Simulation summary

Calculations on a 2D form of nickel phosphorus triselenide [No. 148] (N = 2 layers) with HSE06+D3 (remark: not the ground state) yield a net spin moment of 0.40 μB per atom. Calculations on a 2D form of 1T-chromium ditelluride [No. 164] (thickness 1 layer) with HSE06 yield a net spin moment of 0.98 μB per atom. Calculations on CeY2In3 [P4/mmm] with HSE06 (remark: doubtful) yield a net spin moment of 0.16 μB per atom. With BEEF-vdW, we obtain for Gd₃ScCu₁₆Ga₄ [No. 215] a net spin moment of 0.88 μB per atom. With r²SCAN, we obtain for the W₃Cr₂(101) surface [No. 123] (11.9 Å thick layer) a net spin moment of 0.30 μB per atom. With TM, we obtain for CoPt₃Ni₃ [No. 44] a net spin moment of 0.73 μB per atom. Calculations on europium diiodide [No. 62] with HISS yield a net spin moment of 2.33 μB per atom. Calculations on Fe2Pt2Pd5 [C2/m] with HISS yield a net spin moment of 1.04 μB per atom. Calculations on a 2D form of MnSn₂O₂Cl₂ [No. 12] (thickness 1 layer) with LDA (remark: not the ground state) yield a net spin moment of 0.71 μB per atom. With r2SCAN+rVV10, we obtain for Cs₂MnBr₆ [No. 225] a net spin moment of 0.33 μB per atom. Calculations on Rb₂VF₂Cl₄ [No. 12] with HSE06 yield a net spin moment of 0.11 μB per atom. With r²SCAN, we obtain for a (101̄1) surface slab of BaFe₂H₆ (slab thickness of about 9 Å, surface indexed in the ordered cell) a net spin moment of 0.59 μB per atom. With SCAN0, we obtain for CuV2O6 [P-1] a net spin moment of 0.11 μB per atom. With rMS-RPBEl, we obtain for a 2D form of lithium hexachloroiridate(IV) [No. 148] (N = 2 layers) a net spin moment of 0.11 μB per atom. Calculations on TiMn₄Te₄ [No. 87] with PBEsol (remark: doubtful) yield a net spin moment of 1.06 μB per atom. With HSE06, we obtain for a (100) surface slab of ZrRu₂Si₂ (around 8 Å in thickness, indices relative to the ordered structure's axes, outermost Ru exchanged for Ni) a net spin moment of 0.08 μB per atom. With PBEsol, we obtain for the MnCo₄Ni₈(100) surface [No. 12] (7.8 Å thick layer) a net spin moment of 1.19 μB per atom. With PBEsol, we obtain for the (100) surface of MoCo2Pt [I-4m2] (7.3 Å film) a net spin moment of 0.42 μB per atom. With r²SCAN, we obtain for the CoAl₅(101̄0) surface [No. 164] (4.9 Å thick layer) (remark: doubtful) a net spin moment of 0.19 μB per atom. Calculations on MnFe₂Ga [No. 71] with HISS yield a net spin moment of 2.27 μB per atom. With r²SCAN, we obtain for a (100) film of Hf3Si (about 11 Å thick, with Ti for the outermost Hf) a net spin moment of 0.07 μB per atom. With HSE06, we obtain for the FeBi₂SnO₆(010) surface [No. 14] (9.0 Å thick layer) a net spin moment of 0.40 μB per atom. With PBEsol, we obtain for MnRu₅ [No. 10] a net spin moment of 0.20 μB per atom. With HSE06, we obtain for the GdFe₂B₂(101) surface [No. 139] (6.7 Å thick layer) a net spin moment of 2.20 μB per atom. With HSEsol, we obtain for V₂Pd₃Au₃ [No. 69] a net spin moment of 0.69 μB per atom. With HSE06, we obtain for UCuBi2 [P4/nmm] (remark: not the ground state) a net spin moment of 0.60 μB per atom. With PBEsol, we obtain for Fe₃CuSb₄Te₄ [No. 6] (remark: not the ground state) a net spin moment of 0.58 μB per atom. Calculations on the CoPt₂(101̄0) surface [No. 189] (18.9 Å thick layer) with HSE06 yield a net spin moment of 1.00 μB per atom. With LDA+U, we obtain for the MnAuO₃(100) surface [No. 11] (13.3 Å thick layer) (remark: not the ground state) a net spin moment of 0.68 μB per atom. With r²SCAN, we obtain for CrPS4 [C2/m] a net spin moment of 0.50 μB per atom. Calculations on FeCu8 [I4/mmm] with HSE06 (remark: not the ground state) yield a net spin moment of 0.37 μB per atom. Calculations on IrCo [No. 166] with HSE12 (remark: doubtful: the cells may be in different spin or electronic states, so their differences needn't come from the stated change) yield a net spin moment of 1.42 μB per atom.